Simulation summary

| crystal | space group | case | method | remark | result |
|---|---|---|---|---|---|
| Ga5NAs4 | Imm2 | - | PET-OMat-S (machine-learned potential) | - | elastic-constant Debye temperature T<sub>D</sub> 338.7 K |
| FeRhTa | P6<sub>3</sub>/mmc | - | GGA-PBEsol | - | c<sub>33</sub> 516.9 GPa; c<sub>44</sub> 66.79 GPa; Poisson's ratio (Voigt–Reuss–Hill average) 0.323; polycrystalline P-wave velocity 5.484 km s⁻¹; v<sub>t</sub> (polycrystal) 2.803 km s⁻¹; elastic-constant Debye temperature T<sub>D</sub> 392.5 K |
| GaAlSc<sub>6</sub>N<sub>2</sub> | Fm-3m | - | WC | doubtful: it includes the strain energy of another functional's geometry | energy relative to the composition-weighted average of Sc<sub>3</sub>GaN and Sc<sub>3</sub>AlN in their Pm-3m forms 0.914 meV/atom |
| GeSn<sub>6</sub>C | P3m1 | (0001)-plane biaxial strain: +2.4% | AM05 | - | computed energy gap 0.00 eV |
| Rb2MgI2Cl2 | I4/mmm | - | DFT-LDA | - | m<sub>h</sub>* (harmonic average over directions) 0.997 mₑ |
| Ag<sub>2</sub>BC<sub>2</sub> | I4/mmm | - | HSE12 | without LO-TO splitting | ω<sub>max</sub>(Γ) 1482 cm-1 |
| WTiB | Cmcm | - | PBEsol+DMFT | - | largest persistent d-electron local moment in the paramagnet 0.035 Bohr magnetons; instantaneous d-shell moment (maximum over sites) 1.559 Bohr magnetons; mass enhancement factor 1.055 |
| PbTa<sub>2</sub> | I4/mmm | (110)-plane biaxial strain: -2.4% | DFT-LDA | - | DOS near E<sub>F</sub> (about ±0.2 eV) 0.401 states/eV per atom; average Fermi velocity 5.265 10⁵ m/s; strain energy 24.99 meV/atom; avg. in-plane stress (+ = tension) -9.165 GPa |